Formula  Symmetry  System  Method  Remark  Result
clean Mo(110) surface  -  band of the C-O stretch of O bonded to C and two Mo (the higher in wavenumber of 2 such; one mode per cell) at the reacting site after the step W(CO)6 → W(CO)5* + CO*, slab model with a cell area of 1.1 nm²  rev-vdW-DF2  such values missed their lab check in r2SCAN+rVV10; the product may have lower forms  harmonic frequency 1344 1/cm
zinc-blende aluminium arsenide  F-43m, #216  O–C defect pair (O$_\text{As}$–C$_\text{As}$), charge 0, Cs symmetry, local vibrational mode: the 10th highest of 12 found about its light atoms, mostly of atoms other than the defect's C and O, in a phonon gap  r2SCAN  its lab check passed, but had no case like this; further local modes may be missing  harmonic vibrational frequency 256 1/cm; harmonic vibrational wavenumber after ¹²C → ¹³C isotopic substitution of the defect's C 255 1/cm